crystal, symmetry, theory, remark, result
CrFeCoPb, F-43m, HSE06, doubtful: it includes the strain energy of another functional's geometry, formation energy per atom 0.44 eV atom⁻¹
Br2Cs2H4K3Na, No. 38, PET-MAD-S 1.6+D3(BJ) (machine-learned potential), -, atomic volume 31.7 Å3/atom
Sc3GaAlN5, I4mm, MS-B86bl, -, atomic volume 10.8 Å3/atom
BaBiCaH, No. 187, DD-RSH-CAM, -, calculated VBM–CBM gap 1.19 eV